Calculated properties

Task: estimate the MACE-MPA-0+D3(BJ) (machine-learned potential) result for monoclinic Cu<sub>4</sub>Sb<sub>4</sub>Se<sub>3</sub>STe<sub>4</sub> [Pm, monoclinic].
Answer: G<sub>H</sub> 14.72 GPa, Hill Young's modulus E<sub>H</sub> 39.82 GPa, highest Γ-point phonon frequency of the simulation cell 215.9 1/cm, E<sub>mix</sub> (ref. CuSbSeTe and CuSbSTe, both R-3m) -0.338 meV per atom and Poisson's ratio ν<sub>H</sub> in the Hill approximation 0.353

Q: What does MACE-MPA-0 (machine-learned potential) give for trigonal Ru<sub>3</sub>Rh<sub>4</sub>Co<sub>7</sub> [P3m1, trigonal]?
A: The G<sub>H</sub> is 121.2 GPa, the Hill Young's modulus E<sub>H</sub> is 311.5 GPa, the C<sub>11</sub> is 442.4 GPa, the C<sub>12</sub> is 169.1 GPa, the C<sub>13</sub> is 134.3 GPa and the C<sub>33</sub> is 414.6 GPa.

Task: estimate the GGA-PBEsol result for K2LiScCl6 [I4/m].
Answer: G<sub>H</sub> 11.88 GPa, Hill Young's modulus E<sub>H</sub> 30.86 GPa, C<sub>11</sub> 41.14 GPa, C<sub>12</sub> 13.74 GPa and C<sub>13</sub> 20.03 GPa

Q: What does PET-OMAD-S (machine-learned potential) give for Sr8Cd2In2Sn3Si [Fmm2]?
A: The G<sub>H</sub> is 17.19 GPa, the Hill Young's modulus E<sub>H</sub> is 43.47 GPa, the highest Γ-point phonon frequency of the simulation cell is 220.0 1/cm, the E<sub>mix</sub> (ref. Sr<sub>4</sub>CdInSi<sub>2</sub> and Sr<sub>4</sub>CdInSn<sub>2</sub>, both Pmm2) is 3.906 meV per atom, the Poisson's ratio ν<sub>H</sub> in the Hill approximation is 0.264 and the longitudinal wave velocity of the polycrystalline aggregate is 3.336 km s⁻¹.